DFT results

| Compound | Case | Method | Remark | Ea,app along the proposed path (gas-phase reactant as reference) [eV] |
|---|---|---|---|---|
| reaction Co(CO)3(NO)* → Co(CO)2(NO)* + CO* on Co/Si-terminated CoSi(100) precovered with 12.8 H per nm² | A = 1.17 nm² | r2SCAN+rVV10//rev-vdW-DF2 | the same calculation in rev-vdW-DF2 missed its lab check on clean surfaces' barriers; the layer rearranges into a higher form than its reference, and a lower one may exist; the barrier may be far too high, as the top wasn't joined to the reactant; no saddle, as the path falls straight to the products; the slab's lower magnetic state isn't used | -0.86 |
| the reaction Si2H6* → 2 SiH3* on Ni/Si-terminated NiSi(111) precovered with 1.9 (EtCp) per nm² | 1.54 nm² cell | RPBE//rev-vdW-DF2 | the barrier may be far too high, as the top wasn't joined to the reactant; any barrier to entering the layer is left out; no saddle, as the path falls straight to the products | 1.25 |